First-principles data

At the DFT-r2SCAN level, the (100) surface of D022 TaNi3 in I4/mmm (5.4 Å film) shows a γ$_{surf}$ of 3.03 J/m^2.
At the HSEsol level, InHf$_{4}$C$_{2}$Sb(11$\bar{2}$0) in P$\bar{6}$m2 (8.3 Å thin film) (remark: doubtful: it includes the strain energy of another functional's geometry) shows a γ$_{surf}$ of 2.22 J/m^2.
According to optB88-vdW, the (010) surface plane of monoclinic BiAgBaS3 in P2_1/m (8.2 Å film) (remark: doubtful: it includes the strain energy of another functional's geometry) has a γ$_{surf}$ of 0.62 J/m^2.
According to DFT-r2SCAN, the (001) surface of Ti5Co6Zn in Immm (12.4 Å film) (remark: doubtful) has a γ$_{surf}$ of 2.60 J/m^2.
At the DFT (LDA) level, Y$_{2}$Sb(001) in P4/nmm (8.4 Å thin film) (remark: doubtful: it includes the strain energy of another functional's geometry) shows a γ$_{surf}$ of 0.95 J/m^2.
According to WC, In$_{2}$Y$_{6}$N(111) in Fm$\bar{3}$m (22.1 Å thin film) (remark: doubtful: it includes the strain energy of another functional's geometry) has a γ$_{surf}$ of 1.12 J/m^2.
According to DFT-PBEsol, the (010) surface of Sc6As5Se in C2/m (5.7 Å film) has a γ$_{surf}$ of 1.65 J/m^2.
According to HISS, Pd$_{5}$Pt$_{2}$Fe$_{2}$(010) in C2/m (3.8 Å thin film) (remark: doubtful: it includes the strain energy of another functional's geometry) has a γ$_{surf}$ of 1.58 J/m^2.
According to DFT-PBEsol, GaPd$_{2}$Ca$_{2}$(100) in C2/c (14.3 Å thin film) has a γ$_{surf}$ of 1.02 J/m^2.
According to DFT-r2SCAN, Zr$_{3}$Y(0001) in P6$_{3}$/mmc (7.8 Å thin film) has a γ$_{surf}$ of 1.58 J/m^2.
At the DFT-r2SCAN level, the (001) surface of IrPtGe2 in P21/m (18.6 Å film) shows a γ$_{surf}$ of 1.59 J/m^2.
At the DFT-r2SCAN level, AuMgSb(110) in F$\bar{4}$3m (11.4 Å thin film) shows a γ$_{surf}$ of 0.69 J/m^2.